Computed values

crystal & space group & functional & electron effective mass [electron masses] \\
\hline
IrPbKH6 & P3m1, no. 156 & PBEsol+SOC & 0.99 \\
SrCO3 (strontium carbonate) & Ama2, no. 40 & LDA & 1.42 \\